First-principles data

| Compound | Symmetry | Case | Theory | Average nearest-neighbour interatomic distance [angstrom] | min. Cu–1NN distance [angstrom] | Longest Cu–neighbour distance in the first coordination sphere [angstrom] |
|---|---|---|---|---|---|---|
| Ti$_2$CoCuAl$_4$ | R$\bar{3}$m, no. 166 | ε$_{biax}$ = +1% in the (11$\bar{2}$0) plane, all other strains zero | r2SCAN | 2.528 | 2.728 | 2.932 |